Simulation summary

| compound | system | method | remark | mean bond length of F bound to 1 cation (at the face with the lower vacuum level) [Å] | mean Bader charge of F bound to 1 cation (at the face with the lower vacuum level) [e] | mean d(M–O_2c) on the lower-E_vac face [Å] | mean Bader (AIM) charge per O atom bonded to 2 cations at the face whose vacuum level lies lower [e] | mean d(M–O_3c) on the lower-E_vac face [Å] | mean Bader (AIM) charge per O atom bonded to 3 cations at the face whose vacuum level lies lower [e] |
|---|---|---|---|---|---|---|---|---|---|
| a free-standing (010) film of 6 cation layers cut from brookite (Pbca) TiO2 | indexed on a 9.2 × 5.4 × 5.1 Å cell, with 2 HF taken up on each face per 47 Å² cell | r2SCAN+rVV10 | not checked against measurements; sensitive to the arrangement of H | 1.80 | -0.66 | 1.81 | -1.07 | 1.96 | -1.18 |